Calculated properties

B trapped at a vacancy of C in V2AlC [P63/mmc, #194] (B at a site neighboring 6 V) was studied in r2SCAN, where its smallest ħω of the three localized B modes in a rigid host lattice equals 81 meV, its energy quantum of the second-highest of the three localised boron vibrations with the host held fixed equals 89 meV and its highest B vibrational frequency ħω in the rigid-lattice approximation equals 89 meV.